According to DD-r²SCAN, a vacancy on the gallium sublattice (VGa) in monoclinic gallium sesquioxide (Ga site surrounded by 4 O atoms averaging 1.84 Å away, m_tot(q = -2) = 1 μB, m_tot(q = -3) = 0 μB, q = -3 not in its ground-state configuration) (remark: one charge is never the lowest (negative U); an unsure charge correction; the host also self-traps holes; from an extrapolated curve; such barriers missed their lab check, and real ones can be far lower) has an E_b,p (classical, CC diagram, q = -3 before capture) of 0.82 eV.
At the HISS level, a hydrogen–nitrogen defect pair (H_i–N_i) in monoclinic hafnium(IV) oxide in No. 14 (total magnetic moment 0 μB for q = +2 and 1 μB for q = +1, metastable configuration at q = +2) (remark: one charge is never the lowest (negative U); one vibration describes it poorly; from an extrapolated curve; such barriers missed their lab check, and real ones can be far lower) shows a ΔE_b for electron capture, q = +2 (classical, from potential energy curves along the configuration coordinate) of 0.31 eV and a ΔE_b for e⁻ capture (Marcus), initial charge state +2 of 0.01 eV.
According to DD-r²SCAN, an oxygen divacancy (VO–VO) in indium gallium zinc oxide (InGaZnO4) in No. 10 (ordered cations, at the O sites with nearest neighbours 1 Ga + 3 In (d_avg = 2.15 Å) and 1 Ga + 3 In (d_avg = 2.15 Å), spin moment 1 μB in the +3 charge state and 0 μB in the +2 charge state) (remark: one charge is never the lowest (negative U); from an extrapolated curve; such barriers missed their lab check, and real ones can be far lower) has a ΔE_b for electron capture, q = +3 (classical, from potential energy curves along the configuration coordinate) of 0.45 eV.
According to HISS, an arsenic atom occupying an oxygen lattice site (AsO) in alpha-quartz silicon(IV) oxide in No. 154 (total magnetic moment 1 μB for q = +2 and 0 μB for q = +1, metastable configuration at q = +1) (remark: it has rearranged away from the named sites; a lower state was found; such barriers missed their lab check, and real ones can be far lower) has an E_b,p (classical, CC diagram, q = +1 before capture) of 2.27 eV and an E_b (Marcus), hole capture, q = +1 of 2.01 eV.
According to HSE, an iridium atom occupying a silicon lattice site (IrSi) in beta-trisilicon tetranitride in No. 176 (spin-polarized, total moment 1 μB at charge state 0 and 2 μB at charge state -1) (remark: the spin is unsure; such barriers missed their lab check, and real ones can be far lower) has a ΔE_b for electron capture, q = 0 (classical, from potential energy curves along the configuration coordinate) of 1.97 eV, a ΔE_b for e⁻ capture (Marcus), initial charge state 0 of 1.77 eV and an E_b (Marcus), hole capture, q = -1 of 1.36 eV.
According to HISS, a cadmium–silicon defect pair (CdGa–SiGa) in gallium mononitride (GaN) (spin-polarized, total moment 1 μB at charge state +1 and 0 μB at charge state 0) (remark: such barriers missed their lab check, and real ones can be far lower) has an E_b,p (classical, CC diagram, q = 0 before capture) of 0.01 eV and an E_b (Marcus), hole capture, q = 0 of 0.02 eV.
According to HSE, a carbon–copper defect pair (C_Si–Cu_i) in elemental silicon (Si) (total magnetic moment 1 μB for q = 0 and 0 μB for q = -1, metastable configuration at q = 0) (remark: one charge is never the lowest (negative U); the pair isn't bound at some charges; one vibration describes it poorly; such barriers missed their lab check, and real ones can be far lower) has a ΔE_b for electron capture, q = 0 (classical, from potential energy curves along the configuration coordinate) of 0.01 eV, a ΔE_b for e⁻ capture (Marcus), initial charge state 0 of 0.01 eV and an E_b (Marcus), hole capture, q = -1 of 0.04 eV.
According to HSE, S on C's site in 4H-SiC in P63mc (on the hexagonal site of C, net spin 0 μB at charge +2 and 1 μB at charge +1) (remark: from an extrapolated curve; such barriers missed their lab check, and real ones can be far lower) has a ΔE_b for electron capture, q = +2 (classical, from potential energy curves along the configuration coordinate) of 0.03 eV, a ΔE_b for e⁻ capture (Marcus), initial charge state +2 of 0.00 eV and an E_b (Marcus), hole capture, q = +1 of 2.26 eV.
At the r²SCAN level, a vacancy of In in bixbyite In2O3 in Ia-3 (on the In site with 6 O neighbours at a mean 2.19 Å, net spin 3 μB at charge +2 and 2 μB at charge +1) (remark: the same atoms are lower as another defect; the spin is unsure; one charge would lose its carrier to a band; the host also self-traps holes; such barriers missed their lab check, and real ones can be far lower) shows an E_b,p (classical, CC diagram, q = +1 before capture) of 0.18 eV.